Calculated properties

* ordered SnSe0.5Te0.5 (Cm, #8): DFT-LDA formation energy -0.32 eV/atom
* Hg5CdS3Se3 (P3m1, #156): GGA-PBEsol formation energy -0.24 eV/atom